Formula, System, Theory, Remark, Result
product state of O-H* + CoCp2 → O-Co(C5H5)* + CpH on a-HfO2 at 6.7 OH nm⁻², "reaction Co(C5H5)* + H2 → CoH* + CpH, 1.19 nm² cell", rev-vdW-DF2//r2SCAN+rVV10, not checked against measurements; a spin crossing wasn't calculated; its electronic state is in doubt; one patch of a glass that a learned potential made; the precursor's own reaction is doubtful; the reference surface relaxed to a lower form, ETS − E(separated reactants) 1.18 eV
OH-terminated amorphous SiO2 (4.1 OH nm⁻²), "reaction O-[C3H9Si]* + GaMe3 → O-GaMe2* + [C3H9Si]Me (GaMe3 = trimethylgallium) at a full inhibitor layer of (dimethylamino)trimethylsilane (bound by SiMe3(NMe2) + H* → SiC3H9* + C2H7N; 2.8 per nm²), less one molecule per cell,, 1.45 nm² cell, gas at 10 Pa", transition-state theory on rev-vdW-DF2//r2SCAN+rVV10, not checked against measurements; one patch of a glass that a learned potential made; the slab has a lower form; with estimated vibrations, log10 of the forward rate constant from the adsorbed state (s⁻¹) at 250 °C -8.5
pristine (100) surface of TiN, "reaction MoCl5 → MoCl4* + Cl* at a full inhibitor layer of phenylphosphonic acid (bound by PhPO3H2 → PC6H6O3* + ½ H2; 4.5 per nm²), less one molecule per cell,, 1.78 nm² cell, gas at 10 Pa", transition-state theory on rev-vdW-DF2//r2SCAN+rVV10, "not checked against measurements; each molecule is taken to wait as the bound ion; from a constrained structure, not a true saddle; the adsorbed precursor is ionized, so this holds only at about one per cell; the top may be a constrained point on the way into the layer; with estimated vibrations", "Arrhenius activation energy at 400 °C, relative to the adsorbed state 0.83 eV; log10 of the forward rate constant from the adsorbed state (s⁻¹) at 400 °C 5.9; log10(forward TOF / s⁻¹) at 400 °C, without the back reaction 3.9"
clean Cu(111) surface, "reaction [C4H3S]* + Ru(tmm)(CO)3 → [C4H3S]Ru(tmm)(CO)2* + CO (Ru(tmm)(CO)3 = tricarbonyl(trimethylenemethane)ruthenium) at a full inhibitor layer of thiophene (bound by thiophene → C4H3S* + ½ H2; 4.7 per nm²), less one molecule per cell,, 1.48 nm² cell", rev-vdW-DF2//r2SCAN+rVV10, not checked against measurements, "ΔE, separated reactants → adsorbed products 0.88 eV"
bare Ru(0001), "dimethylbis(methylcyclopentadienyl)hafnium adsorbed, 1.57 nm² cell", r2SCAN+rVV10, the adsorbed molecule has a nearly broken bond, minimum interatomic distance between Hf of the adsorbed molecule and Ru of the substrate surface 2.60 angstrom; minimum interatomic distance between C of the adsorbed molecule and Ru of the substrate surface 2.16 angstrom; maximum Hf-C bond strain in the molecule on adsorption 60 %; Q_Bader(adsorbate) -0.12 e